Simulation summary

Cd4OS3 in Pmn2_1, In_Cd, Wyckoff position 2a at (0, 0.82, 0.45), chemical potentials most favourable to the defect by r²SCAN with HSE06 band edges -> formation energy at the VBM for charge state +1 -0.96 eV, formation energy at the VBM for charge state 0 0.79 eV
AsTi3(001) surface in P4_2/n, terminated by Ti (out of TiAs), with As (out of TiAs) and Ti beneath by r2SCAN -> half the trace of the surface stress tensor (tensile positive) 0.6 N/m
Sr2CuO2Br in R-3m, F on O's site, in the growth that favours it most by r²SCAN with HSE06 band edges -> formation energy (EF = Eg/2) 1.97 eV
BaFO4Ru(010) surface in P-1, O-terminated, with O beneath, from the bulk band edges by HSE06 -> ionisation energy 8.06 eV
Ge2Nb2Ru3(01-15) surface in R3m, Ge-terminated, with Ru and Nb beneath by r2SCAN -> workfunction 4.47 eV
Sb2Se2Te(01-15) surface in R-3m, Se-terminated, with Sb2Te beneath by r²SCAN+rVV10 -> surface energy per unit area 0.30 J/m2
AsCa8I4P3 in R-3m, I_P by r²SCAN+rVV10 with HSE06 band edges (remark: further charges may be stable) -> (2+/+) level relative to the valence band maximum 2.05 eV, (2+/+) level's depth below the conduction band minimum 0.22 eV, (+/0) level relative to the valence band maximum 2.21 eV, (+/0) level's depth below the conduction band minimum 0.05 eV
AsGa, V_Ga–Mg_Ga by r2SCAN (remark: Mg_Ga–v_Ga can rearrange into a lower defect; v_Ga can rearrange into a lower defect) -> Eb for (Mg_Ga-V_Ga) (q = -2) from Mg_Ga (q = -1) + V_Ga (q = -1) (positive means attraction) -0.07 eV, Eb for (Mg_Ga-V_Ga) (q = -3) from Mg_Ga (q = -1) + V_Ga (q = -2) (positive means attraction) -0.30 eV, Eb for (Mg_Ga-V_Ga) (q = -4) from Mg_Ga (q = -1) + V_Ga (q = -3) (positive means attraction) -0.77 eV